Calculated properties

r²SCAN molecular dynamics gives the recoil ejection of SiH2 from the surface of Si0.5Ge0.5(100)-(2×1), with one H on each dimer atom, then modified (added HF: 2.4 per nm²) (kick along the outward normal to the group SiH2 as a whole, which has 2 Si-Ge bonds to the surface and whose Si lies 2.95 Å below the highest atom, 1.22 nm² cell at 0 K, one trajectory after a recoil of 5.216 eV) a normal component of the SiH₂ kinetic energy after 145.3 fs of 0.40 eV, a normal component of the SiH₂ kinetic energy after 178.3 fs of 0.33 eV, a normal component of the SiH₂ kinetic energy after 214.3 fs of 0.27 eV, a normal component of the SiH₂ kinetic energy after 253.3 fs of 0.24 eV and a normal component of the SiH₂ kinetic energy after 296.8 fs of 0.19 eV.